Computed values

1. YGe [I41/amd, #141], (001) face, 5.3 Å thick film: HSE06 hybrid DFT (remark: doubtful) WF 2.67 eV
2. CdZnO2 [I-42d], neutral Cd vacancy, 32-atom cell, from the pure elements: PBEsol+D3(BJ) (remark: doubtful: it includes the strain energy of another functional's geometry) formation enthalpy 5.17 eV
3. CaCu2S2 [P-3m1, #164], (11-20) face, 11.5 Å thick film: r2SCAN meta-GGA γ_surf 0.67 J m⁻²
4. ScHfIr2 [P4/mmm, #123]: DFT (PBEsol) Θ_D (elastic) 288.8 K
5. Mo5Se8Te2, scandium substitutional on molybdenum (Sc_Mo) (site 4 of 5) in a sheet, x_Sc = 10%: r2SCAN+rVV10 WF 5.39 eV
6. TaNbW6 [P4/mmm], Hf substituting for Ta, 1 in 4: HSE06 hybrid DFT DOS within ~0.4 eV of E_F 0.354 states/eV per atom
7. Mo2Sn2Se5S3 [Pm, #6]: rev-vdW-DF2 V/N 22.5 Å³ per atom
8. Fe6Ga2Al [C2/m], (100) surface, 5.9 Å film: r2SCAN+rVV10 WF 3.80 eV